| crystal | case | functional | remark | dissociation energy at 0 K [eV] |
|---|---|---|---|---|
| gas-phase dissociation GaF3(SMe2)⁺ (in loosely held pieces) → GaF3 + Me2S⁺ | - | ωB97M-V//ωB97X-D3(BJ) | not checked against measurements | 0.33 |
| gas-phase dissociation SnMe2(vinyl)⁺ → SnMe2⁺ + C2H3 | - | ωB97M-V//ωB97X-D3(BJ) | not checked against measurements | 3.41 |
| gas-phase dissociation Sn(acac)⁻ → Sn + acac⁻ | acac: acetylacetonato | ωB97M-V//ωB97X-D3(BJ) | not checked against measurements; a ground state's spin is unsure; an atom's spin-orbit lowering may be too small | 1.24 |
| unimolecular decomposition YCl3(C2H4)⁻ → C2H4 + YCl3⁻ in vacuum | - | ωB97M-V//ωB97X-D3(BJ) | not checked against measurements | 1.18 |
| the gas-phase dissociation MoBr2(CO)2⁻ → MoBr2(CO)⁻ + CO | - | ωB97M-V//ωB97X-D3(BJ) | not checked against measurements | 1.92 |
| SbFBr⁺ → SbF⁺ + Br (gas phase) | - | ωB97M-V//ωB97X-D3(BJ) | not checked against measurements | 2.93 |
| gas-phase dissociation MnMe(CO)2⁺ → Mn(CO)2 + CH3⁺ | - | ωB97M-V//ωB97X-D3(BJ) | not checked against measurements | 5.79 |
| reaction GaCl(OH2)⁺(g) → GaCl⁺(g) + H2O(g) | - | ωB97M-V//ωB97X-D3(BJ) | not checked against measurements | 1.55 |